DFT results

Task: estimate the DFT (PBEsol) result for BaSrCu6O8 in Immm (remark: doubtful).
Answer: G_VRH 36.91 GPa, E_Hill 97.16 GPa, max. Γ phonon freq. (computed cell) 583.1 1/cm, BaCu3O4–SrCu3O4 mixing energy (Cmmm endmembers as reference) 2.343 meV per atom, Voigt-Reuss-Hill Poisson ratio ν_VRH 0.316 and polycrystalline longitudinal sound velocity 5.004 km/s

Q: What does HSE06 hybrid DFT give for rhombohedral Li2YO6I(11-20) surface in R-3 (10.3-Å-thick slab)?
A: The theoretical lowest direct bandgap is 3.169 eV.